monoclinic Cl5FO2W2 (space group C2/m, no. 12) was studied in MACE-MPA-0 (machine-learned potential) (remark: doubtful: it includes the strain energy of another functional's geometry), where its ΔE_mix vs. Cmcm WOF3 and Cmcm WOCl3 equals -34.23 meV atom⁻¹.